First-principles data

compound	system	method	remark	relative weight of the specified vibration in the band [%]
amorphous SiO2 with 4.1 OH/nm²	band of the bend of OH bonded to Si (the lower in wavenumber of 2 such; 3 modes per cell) at the reacting site before the step O-H* + O-Ru(C5H5)* → (O)2Ru* + CpH (earlier: RuCp2 binds at O-H and loses Cp as CpH), cell area 1.5 nm²	r2SCAN+rVV10	one small patch, and a learned potential made the glass	63
Mo(110) with 0.5 ML O in threefold hollows, (2×1)	band of the rock of NH2 bonded to two Mo (mixed with the twist of NH2 bonded to two Mo; the higher in wavenumber of 2 such; one mode per cell) at the reacting site after the step NH3 → NH2* + H* (NH3 dissociates at a bond to H), cell area 1.1 nm²	r2SCAN+rVV10	the product may have lower forms	49
hydroxylated m-HfO2(-111) with 2.3 terminal and 2.3 bridging OH groups per nm²	band of the skeletal bend at S bonded to C and three O (mixed with the bend of OH bonded to two Hf; the higher in wavenumber of 2 such; 4 modes per cell) at the reacting site after the step OH* + MeSO3H → O3SMe* + H2O, cell area 1.3 nm²	r2SCAN+rVV10	the product may have lower forms	47
hydroxylated (001) face of monoclinic-phase ZrO2 with bridge-bonded OH at an areal density of 7.5 nm⁻²	band of the symmetric Mo-O stretch of O bonded to Mo and two Zr (mixed with the skeletal bend at Zr bonded to seven O; skeletal bend at Zr bonded to six O; one mode per cell) at the reacting site after the step O-H* + MoO2Cl2 → O-MoO2Cl* + HCl, cell area 1.1 nm²	r2SCAN+rVV10	the product may have lower forms; less sure, as it couples to atoms that were held	24
hydroxylated α-Al2O3(0001), with 15.3 bridging OH per nm²	band of the bend of OH bonded to two Al (mixed with the antisymmetric Mo-F stretch of F bonded to Mo; the 7th highest in wavenumber of 7 such; one mode per cell) at the reacting site before the step O-H* + (O)2MoF4* → (O)3MoF3* + HF (earlier: MoF6 binds at O-H and loses F as HF, then the grafted group loses F as HF to another O-H), 1.4 nm² cell	r2SCAN+rVV10	less sure, as it couples to atoms that were held	31
amorphous InGaZnO4 with 6.9 OH/nm²	band of the bend of OH bonded to two Zn (the lower in wavenumber of 2 such; one mode per cell) at the reacting site after the step O-H* + MoO2Cl2 → O-MoO2Cl* + HCl, cell area 1.2 nm²	r2SCAN+rVV10	one small patch, and a learned potential made the glass; the product may have lower forms	78
adsorbate-free GaN(10-10)	band of the skeletal bend at N bonded to two C and two Ga (mixed with the skeletal bend at Ga bonded to four N; rock of CH3 bonded to N; the higher in wavenumber of 2 such; one mode per cell) at the reacting site after the step Hf(NMe2)4 → Hf(NMe2)3* + NMe2*, cell area 1.0 nm²	r2SCAN+rVV10	the product may have lower forms	43
Ru(0001), with a quarter layer of O in hcp hollows (2×2)	band of the rock of CH3 bonded to C (mixed with the wag of CH2 bonded to C and Zn; the 2nd highest in wavenumber of 4 such; 2 modes per cell) at the reacting site after the step ZnEt2 → ZnEt* + Et*, cell area 1.0 nm²	r2SCAN+rVV10	the product may have lower forms	39
β-Si3N4(0001) surface terminated with 6.0 NH2 and 6.0 NH per nm²	band of the bend of CH bonded to two C and Ru (mixed with the C-C stretch of CH bonded to two C and Ru; the 2nd highest in wavenumber of 4 such; one mode per cell) at the reacting site after the step N-H* + Ru(EtCp)(dmpd) → N-Ru(EtCp)* + Hdmpd (dmpd = 2,4-dimethylpentadienyl), cell area 1.5 nm²	r2SCAN+rVV10	the product may have lower forms	47
H-saturated Si(100)-2×1 (two H per dimer, one on each Si)	band of the rock of CH3 bonded to C (mixed with the C-C stretch of CH3 bonded to C; the 3rd highest in wavenumber of 5 such; 5 modes per cell) at the reacting site after the step Si-H* + Mo(NtBu)2(NMe2)2 → Si-Mo(NtBu)2(NMe2)* + HNMe2, cell area 1.2 nm²	r2SCAN+rVV10	the product may have lower forms	68
saturated AlN(10-10) with one Al–NH2 bond per topmost Al and one N–H bond per topmost N	band of the wag of NH2 bonded to Al (mixed with the rock of NH2 bonded to Al; the higher in wavenumber of 2 such; 3 modes per cell) at the reacting site after the step N-H* + MoO2Cl2 → N-MoO2Cl* + HCl, cell area 0.9 nm²	r2SCAN+rVV10	the product may have lower forms	46